First-principles data

Within HSE06 on r²SCAN geometries, the recoil ejection of Cl from the surface of HCl-modified Si(100) (1.7 HCl nm⁻² added to the bare p(2×2) buckled-dimer surface) (PKA: outermost Cl with 1 Cl–Si bond to the surface, direction: outward normal, cell: 1.18 nm², temperature: 0 K) (remark: the same calculation in r2SCAN missed its lab check on differences between elements' cohesive energies) is found to have an energy cost of removing a neutral chlorine atom with all atomic positions fixed of 4.13 eV.